First-principles data

Formula & System & Functional & Remark & Result \\
\hline
unsupported (110) nanosheet comprising 8 cationic layers of orthorhombic Pca21-HfO$_{2}$ & polar axis along c, 3 NH$_{3}$ adsorbed on each surface per 36 Å² cell & r²SCAN+rVV10 & not checked against measurements; some molecules are loosely bound and turn easily; sensitive to the arrangement of H; the k-mesh can miss a band edge & ionization energy averaged over both surfaces 5.23 eV; E$_{ea}$ averaged over the two sides 0.82 eV; calculated bandgap energy (counting any surface states) 4.41 eV \\
unsupported (110) nanosheet comprising 5 cationic layers of orthorhombic Pca21-Hf$_{0.5}$Zr$_{0.5}$O$_{2}$ & P$_{s}$ along c, interleaved Hf and Zr atomic layers, nothing adsorbed & one-shot HSE06 on r²SCAN+rVV10 orbitals and geometries & this method missed its lab check; the k-mesh can miss a band edge & bulk-referenced ionization potential on the side with the higher vacuum level 7.18 eV; ionisation energy from the bulk band edge (face with the lower vacuum level) 6.91 eV \\
unsupported c-ZrO$_{2}$(111) film (P$\bar{4}$3m, 5 cation layers) & at -6% biaxial strain, bare, held to its symmetry & one-shot HSE06 on r²SCAN+rVV10 orbitals and geometries & this method missed its lab check; keeps its phase only while its symmetry is held; the k-mesh can miss a band edge & bulk-based ionization potential (IP) of the positive polar face 8.33 eV; IE from the bulk valence band edge (P⁻ face) 8.51 eV \\